First-principles data

clean W(110), surface W atom (bonded to H and 10 W, and to Si of the adsorbate; level with the adsorbate-free surface's top heavy atom; one of 2 alike) beside the adsorbed product of the step SiH2* → SiH* + H* (earlier: SiH4 dissociates at its bond to H, then the fragment gives H to the face), adsorbed at an areal density of 0.88/nm² by PBEsol ΔSCF on r²SCAN+rVV10 geometries (remark: its lab check passed, but had no case like this; the product may have lower forms) => binding energy of the W 4f7/2 photoemission line (zero at the Fermi level, calibrated using one measured line) 31.13 eV, ΔBE(W 4f7/2) vs. the substrate peak -0.26 eV